LDA+U gives MnSiO₄ in Cmmm a highest spin moment of any atom of 2.849 μB.